DFT results

[AM05] orthorhombic MoTaSi (Pnma), (100)-oriented surface, 13.6 Å slab: work function = 3.07 eV
[DFT (LDA)] rhombohedral AlZr2C (R-3m), (11-20)-oriented surface, 9.9 Å slab: work function = 3.32 eV